First-principles data

Compound & Space group & Case & Method & Remark & Work function [eV] & measured \\
\hline
IrPtSi₂ & - & (100)-oriented film, ca. 7 Å thick, in the ordered crystal's own setting, outermost Ir sites occupied by Ni & LDA & - & 4.96 & - \\
beta-ZrSi & Cmcm & (010) surface, 5.0 Å film & PBEsol & - & 3.36 & - \\
W₅Mo₂(110) surface & C2/m, monoclinic & 4.3 Å slab & vdW-DF-C09 & - & 4.22 & - \\
MoFe2B4 & - & (001) film, about 12 Å thick & r2SCAN & doubtful & 4.34 & - \\
CaZrCo₄Si₄(010) surface & C2/m, monoclinic & 7.6 Å slab & PBE & - & 4.22 & - \\
MgSc2Al & - & (110) film, about 7 Å thick, with Cd for the outermost Mg & PBEsol & - & 3.96 & - \\
ordered NiGe₀.₅Si₀.₅ & - & (100)-oriented film, thickness ~9 Å, Pt replacing the outermost Ge atoms & PBE & - & 5.00 & - \\
ordered ZrSi₁.₅Ge₀.₅(100) surface & C2, monoclinic & 4.5 Å slab & LDA & - & 4.25 & - \\
AuCuAl2 & P21/m & (100) surface, 6.2 Å film & PBEsol & - & 4.41 & - \\
ordered Ge₂PBr₀.₅Cl₀.₅ & - & sulfur substitutional on chlorine in a sheet, sublattice concentration 1/4 & PBEsol & doubtful & 5.43 & - \\
nickel monosilicide (NiSi) & Pmmn, orthorhombic & (010) surface, 4.9 Å slab & LDA & - & 4.87 & NiSi (Pnma): work function 4.82 eV \\
rock-salt niobium carbide(001) surface & Fm3̄m, cubic & 17.9 Å slab & PBEsol & - & 3.81 & NbC (Fm-3m): work function 3.8 eV \\
rutile-type iridium oxide(100) surface & - & 9.1 Å slab & PBE & - & 6.36 & - \\
Ti₂CN(112̄0) surface & R3̄m, rhombohedral & 4.5 Å slab & WC & - & 3.53 & - \\
Au₃Cu(111) surface & Pm3̄m, cubic & 9.2 Å slab & PBE & - & 5.11 & - \\
titanium monosilicide (TiSi) & Cmmm, orthorhombic & (010) surface, 6.3 Å slab & r2SCAN & - & 3.55 & - \\
Fe₂GaN₃(010) surface & Imm2, orthorhombic & 18.9 Å slab & PBE & doubtful & 5.60 & - \\
η-AuSn₄(001) surface & Ccce, orthorhombic & 6.7 Å slab & revPBE & - & 3.78 & - \\
hcp cadmium(101̄0) surface & - & 12.7 Å slab & RPBE+D3 & - & 3.80 & Cd (hcp, P63/mmc): work function 4.08 eV \\
TiNbSi4 & P21/m & (010) surface, 5.4 Å film & PBE & - & 4.65 & - \\
NaTl-type LiZn & Fd-3m & (111) surface, 10.5 Å film & PBEsol & - & 4.07 & - \\
ZrCuSiAs(100) surface & P4/nmm, tetragonal & 3.6 Å slab & PBE & - & 4.69 & - \\
Ru2PAs & Pmn21 & (010) surface, 16.9 Å film & PW91 & - & 4.62 & - \\
Cu3Sn & - & (0001) film, about 8 Å thick & PBE & - & 4.46 & - \\